Simulation summary

ωB97M-V//r2SCAN+rVV10 predicts that the etch step (*Ge)2(*SiH)GeF + HF(g) → (*Ge)2GeF2 + *SiH2 (HF breaking the Ge-Si dimer bond) on Si0.5Ge0.5(100)-(2×1), with one H on each dimer atom (1.22 nm² cell) (remark: not checked against measurements; one random arrangement of the alloy) has an E_ads of the reactant prior to reaction (more negative = stronger binding) of -0.45 eV and a reaction energy referenced to the separated reactants of -0.85 eV.

HSE06-D3(BJ)//r2SCAN+rVV10 with a ωB97M-V cluster correction gives the etch step (*Si)(*SiH)2Si(OH) + H2O(g) → (*SiH)2Si(OH)2 + *SiH (H2O breaking the Si-Si back bond) on Si(110) with a monolayer of H (one on each outermost Si atom) (cell area 1.25 nm²) (remark: not checked against measurements) an E_ads = E(surface + reactant) − E(surface) − E(reactant) of -0.34 eV and a ΔE_rxn from isolated reactants to product of -0.54 eV.

rev-vdW-DF2//r2SCAN+rVV10 gives the etch step (*O)2Si(OH)2 + HCl(g) → (*O)SiCl(OH)2 + *OH (HCl breaking the Si-O back bond) on hydroxylated (0001) surface of α-quartz SiO2 with 9.7 geminal silanol groups nm⁻² (1.44 nm² supercell) (remark: not checked against measurements) an E_ads of the reactant prior to reaction (more negative = stronger binding) of -0.22 eV, a reaction energy referenced to the separated reactants of 1.05 eV and a ΔE_rxn (separated reactants → product, most favourable site found) of 0.42 eV.

r2SCAN+rVV10 predicts that the reaction BH3(g) → BH2* + H* (dissociative adsorption) at the two atoms of one dimer (bare Ge and bare Ge) on clean Ge(001)-2×1, strained by −3.0% in its plane (2.41 nm² cell) (remark: not checked against measurements) has an adsorption energy before reaction, E(adsorbed) − E(separated) of -1.44 eV.